Computed values

rock-salt ZrC (space group Fm-3m, #225), Ta at the Zr position, 1 in 16 / GGA-PBE / electronic density of states near the Fermi level (within about 0.4 eV) 0.170 states/eV per atom
orthorhombic Cr8CN3 (space group C222, #21) / GGA-PBE (remark: doubtful: the average over energy may be far from the value at the Fermi level itself, and can even change the other way) / electronic density of states near the Fermi level (within about 0.4 eV) 0.918 states/eV per atom
monoclinic Ni8Al4Bi3Sb (space group Cm, #8) / r²SCAN / electronic density of states near the Fermi level (within about 0.4 eV) 0.423 states/eV per atom
tetragonal Nb4CoP (space group P4/mcc, #124), neutral vacant Nb site, 24-atom cell / GGA-PBE / electronic density of states near the Fermi level (within about 0.4 eV) 0.933 states/eV per atom
orthorhombic TiTaSi2 (space group Immm, #71), Ge at the Si position, 1 in 16 / GGA-PBE / electronic density of states near the Fermi level (within about 0.4 eV) 0.501 states/eV per atom
Ni3Ti-type HfPd3, Ta at the Hf position (site 1 of 2), 25% Ta / RPBE / electronic density of states near the Fermi level (within about 0.4 eV) 0.304 states/eV per atom
hexagonal NbWB4 (space group P-6m2, #187), neutral vacant B site (site 2 of 6), 48-atom cell / GGA-PBE / electronic density of states near the Fermi level (within about 0.4 eV) 0.273 states/eV per atom
Zr2Fe (space group I4/mcm) / GGA-PBEsol / electronic density of states near the Fermi level (within about 0.4 eV) 1.082 states/eV per atom
hexagonal W2MoC3 (space group P-6m2, #187), neutral antisite W on the Mo sublattice, 24-atom cell / LAK / electronic density of states near the Fermi level (within about 0.4 eV) 0.140 states/eV per atom
tetragonal In2AlP2Sb (space group I4mm, #107), neutral antisite Sb on the P sublattice (next to 5 In), 30-atom cell / GGA-PBEsol / electronic density of states near the Fermi level (within about 0.4 eV) 0.310 states/eV per atom
monoclinic W4GeSi7 (space group Pm, #6) / GGA-PBE / electronic density of states near the Fermi level (within about 0.4 eV) 0.153 states/eV per atom
orthorhombic Ba10InAl10Bi (space group Pmm2, #25), Y at the Ba position (next to 6 Al, 7 Ba, 2 Bi and 1 In), 5% Y / GGA-PBEsol / electronic density of states near the Fermi level (within about 0.4 eV) 0.550 states/eV per atom